An ordered alloy with titanium at a site fraction x = 1/16 on the silicon sublattice of silicon in Fd3̄m (neutral Si₁₅Ti supercell, space group F4̄3m, (111)[112̄] shear, all other stress components relaxed) was studied in r2SCAN, where its strain energy (at 19.2% shear strain) equals 89.0 meV/atom, its strain energy (at 20.1% shear strain) equals 96.1 meV/atom and its strain energy (at 20.6% shear strain) equals 99.7 meV/atom.